DFT results

pristine tantalum (110) substrate, surface Ta atom (bonded to 10 Ta, and to O and C of the adsorbate; 0.1 Å above the adsorbate-free surface's top heavy atom; one of 5 alike) beside the adsorbed product of the step W(CO)5* → W(CO)4* + CO* (earlier: W(CO)6 dissociates at its bond to CO), θ = 0.81 nm⁻² by r²SCAN+rVV10 (remark: the product may have lower forms) → smallest bond length d(Ta–Ta) 2.78 Å, upper end of the Ta–Ta bond-length range 3.39 Å, surface–adsorbate Ta–O bond length 2.17 Å, surface–adsorbate Ta–C bond length 2.45 Å